Simulation summary

Crystal  Space group  Theory  Result
ordered PbZr<sub>0.5</sub>Ti<sub>0.5</sub>O<sub>3</sub>  P4/mmm  GW (G0W0 from r2SCAN)  calculated smallest direct gap 2.944 eV
Mg2BiSbO6  R-3  HLE17  onset of strong absorption (10 per μm) 3.425 eV; reflectance at 589 nm 12.94 %; refractive index at 589 nm 2.123; extinction coefficient at 589 nm 0.000; refractive index at 193 nm 1.877; extinction coefficient at 193 nm 1.030
W<sub>2</sub>RuCo<sub>3</sub>  R-3m  DFT (PBEsol)  reflectance at 589 nm 66.38 %; refractive index at 589 nm 3.155; refractive index at 193 nm 1.160
PtGe<sub>6</sub>S<sub>2</sub>Se<sub>5</sub>  C2/m  HSE06 hybrid DFT  calculated smallest direct gap 0.383 eV